{"compound": "ordered Ba0.2Sr0.4Ca0.4F2", "space_group": "I4/mmm, #139", "method": "r2SCAN+U, scaled to measurement", "Mn²⁺ luminescence energy from r2SCAN+U [eV]": 2.25}
{"compound": "Y5CuTe4", "space_group": "I4/m, #87", "method": "r²SCAN", "computed energy gap [eV]": 0.00}
{"compound": "Sc17WMo3O36", "space_group": "P1, #1", "method": "r²SCAN", "theoretical density [g/cm³]": 4.67, "formation energy ΔEcp relative to the most competing phases [meV atom⁻¹]": 29, "cohesion energy [eV/atom]": 6.84}
{"compound": "cubic yttrium oxide", "space_group": "Ia-3, #206", "method": "r2SCAN+rVV10", "net spin moment [Bohr magnetons per atom]": 0.00}
{"compound": "MgSnAsP", "space_group": "I2_12_12_1, #24", "method": "HSEsol", "cell volume per atom [A^3/atom]": 25.7}
{"compound": "Pb31VSe32", "space_group": "I4/mmm, #139", "method": "r2SCAN+rVV10", "remark": "the magnetic order is undecided", "net spin moment [Bohr magnetons per atom]": 0.05}
{"compound": "Pd4ZnAl3", "space_group": "R-3m, #166", "method": "r²SCAN", "E_f [eV/atom]": -0.82}
{"compound": "orthorhombic LaInO3", "space_group": "Pnma", "method": "r²SCAN", "E_f [eV/atom]": -2.81}
{"compound": "LaLu8Y7O16(O2)8", "space_group": "Cm", "method": "r²SCAN", "computed energy gap [eV]": 4.33}
{"compound": "CaTa2C3", "space_group": "P-3m1, #164", "method": "r²SCAN", "cell volume per atom [A^3/atom]": 12.5}
{"compound": "Pr2MgSi2(310) slab", "space_group": "P4/mbm, #127", "method": "r²SCAN", "surface energy σ [J m⁻²]": 1.24}
{"compound": "KLaTe2(10-14) slab", "space_group": "R-3m, #166", "system": "atoms: as cut", "method": "r2SCAN+rVV10", "E_vac − E_VBM (semilocal DFT) [eV]": 4.68, "E_vac − E_CBM (semilocal DFT) [eV]": 2.77}
{"compound": "Sc3MgO(100) slab", "space_group": "Pm-3m, #221", "method": "r²SCAN", "adsorption energy of intact NH3 (r²SCAN) [eV]": -0.88}
{"compound": "La3CoGe3", "space_group": "C2/m, #12", "method": "GGA-PBEsol", "elastic shear modulus [GPa]": 31, "modulus of elasticity in tension [GPa]": 80}
{"compound": "NaDySe2", "space_group": "R-3m", "method": "HSE", "remark": "4f levels left out", "computed energy gap [eV]": 2.62}
{"compound": "LaRhZn", "space_group": "Pnma, #62", "method": "r²SCAN", "net spin moment [Bohr magnetons per atom]": 0.00}
{"compound": "LiAs (lithium monoarsenide)", "space_group": "P2_1/c, #14", "method": "r²SCAN", "E_f [eV/atom]": -0.58}
{"compound": "NaYI4", "space_group": "P2/c, #13", "method": "an estimate of Ce³⁺'s light (r2SCAN+U ΔSCF and a learned potential's force constants, scaled to measurement)", "est. Ce(III) 5d-to-4f transition energy in emission [eV]": 3.02}
{"compound": "ZrTc2(10-12) slab", "space_group": "P6_3/mmc, #194", "method": "GGA-PBEsol", "work function φ [eV]": 4.04}
{"compound": "Y3GaO6(110) slab", "space_group": "Cmc2_1, #36", "method": "r²SCAN", "remark": "on (110), O next to Y, H to O", "energy of dissociatively adsorbed H2O with adjacent fragments, using the r²SCAN functional [eV]": -1.67}
{"compound": "W3MoS8", "space_group": "P-6m2", "method": "r²SCAN", "elastic shear modulus [GPa]": 31, "modulus of elasticity in tension [GPa]": 76}
{"compound": "Li3LaPd2(11-21) slab", "space_group": "P6/mmm, #191", "method": "r²SCAN", "surface energy σ [J m⁻²]": 0.77}
{"compound": "LiNdS2", "space_group": "I4_1/amd, #141", "method": "DD-r2SCANH", "remark": "4f levels left out", "computed energy gap [eV]": 3.21}
{"compound": "Ti2FeSi2(20-1) slab", "space_group": "C2/m, #12", "method": "r²SCAN", "work function φ [eV]": 3.92}
{"compound": "Sr3Sn5(101) slab", "space_group": "Cmcm, #63", "method": "r²SCAN", "work function φ [eV]": 3.54}
{"compound": "TaRh4Al5", "space_group": "P4/mmm", "method": "r²SCAN", "E_f [eV/atom]": -0.98}
{"compound": "YCoAl2(130) slab", "space_group": "Cmcm, #63", "system": "no spin", "method": "r²SCAN", "surface energy σ [J m⁻²]": 1.51}
{"compound": "Ni16ZrSi15O48", "space_group": "P1, #1", "method": "r2SCAN+U", "largest local moment [μB]": 1.72, "μ_0M_s [T]": 0.00, "ferromagnetic stabilization energy relative to the lowest competing magnetic order [meV per magnetic atom]": -2}
{"compound": "purple gold (AuAl2)", "system": "(100) slab", "method": "r²SCAN", "surface energy σ [J m⁻²]": 1.58}
{"compound": "Ni7PdSi8", "space_group": "P-1, #2", "method": "GGA-PBEsol", "theoretical density [g/cm³]": 6.32, "formation energy ΔEcp relative to the most competing phases [meV atom⁻¹]": 13, "N(EF) [per eV per atom]": 0.27}
{"compound": "hexagonal magnesium boron nitride", "system": "Br at an interstitial site", "method": "r²SCAN", "volume change on inserting one Br atom [Å3]": 26.6, "total magnetic moment of the cell with one extra Br atom relative to the pristine cell [μB]": 1}
{"compound": "D022 HfAl3", "space_group": "I4/mmm", "system": "(112) surface", "method": "r²SCAN", "surface energy σ [J m⁻²]": 1.64}